Task: estimate the DFT-r2SCAN result for a self-supporting film (orientation (100), thickness 1.06 nm) of titanium mononitride (space group Fm-3m, no. 225) (5-atomic-layer slab, ordered N adsorption on the top side at a coverage of 5.6 × 10¹⁴ atoms/cm²) (remark: not checked against measurements; the adsorbed layer is unstable against desorbing as molecules).
Answer: [E(slab + n N) − E(slab) − (n/2) E(N2)]/n without ZPE 1.17 eV